DFT results

α-cristobalite SiO₂(101) surface with a single-silanol density of 4.9 nm⁻², reaction O-Mn(iPr-amd)* + H2O + H2O → O-Mn(OH)* + HiPr-amd + H2O (co-reactant's ligand exchange; following O-H* + Mn(iPr-amd)2 → O-Mn(iPr-amd)* + HiPr-amd; the grafted Mn is bonded to one O and one OH of the surface; iPr-amd = N,N'-diisopropylacetamidinato), lateral cell area of 1.63 nm² by transition-state theory on HSE06-D3(BJ)//r²SCAN+rVV10 (remark: r2SCAN+rVV10 missed its lab check on barriers; a barrierless path may exist; a lower path may exist; the products lie above the transition state) → log10 of the rate constant of crossing the barrier in s⁻¹ (from the adsorbed state, 100 °C) 7.0, log10 of the rate constant of crossing the barrier in s⁻¹ (from the adsorbed state, 200 °C) 8.0, log10 of the rate constant of crossing the barrier in s⁻¹ (from the adsorbed state, 300 °C) 8.6, log10 of the rate constant of crossing the barrier in s⁻¹ (from the adsorbed state, 400 °C) 9.0